Computed values

[r2SCAN+rVV10] isolated Ni adatom on clean β-Si₃N₄(0001) (remark: functionals disagree on its spin; the surface is metastable, as it has a lower form): shortest distance to an N atom at the most stable adsorption site = 1.93 Å, z_ad − z_top(clean) at the lowest-energy site = 0.25 Å, atoms-in-molecules (AIM) charge at the lowest-energy site = 0.60 e, absolute Hirshfeld spin moment of the adatom at its most stable site = 0.90 Bohr magnetons